DFT results

r2SCAN+rVV10 predicts that the etch step (*N)SiF3 + HCl(g) → *NH + SiClF3(g) (HCl breaking the last Si-N back bond; once the site has reacted with 2 HF) on amorphous Si3N4 terminated with 4.3 F atoms and 4.3 NH groups per nm² (initial d(Si-F) = 1.57, 1.57, 1.58 Å and d(Si-N) = 1.68 Å at the reacting Si, 1.68 Å bond broken, cell area 1.16 nm²) (remark: its edge-sharing tetrahedra may be unusually reactive; one patch of a glass that a learned potential made; one site of one small amorphous model; the reference surface relaxed to a lower form; the surface is metastable, as it has a lower form) has an equilibrium length of the product's new N-H bond of 1.01 angstrom.